We ran HSE on MoW2Al3 [P2/m] and found that its theoretical band gap is 0.00 eV.

We ran r²SCAN on ZnCdMg2Te4 [Cm] (-1.5% uniaxial deformation along [010]) and found that its lowest optical phonon at the zone centre (negative if imaginary) is 35.15 cm⁻¹, its mean electronic relative permittivity is 6.122 and its long-wavelength refractive index (mean over directions) is 2.474.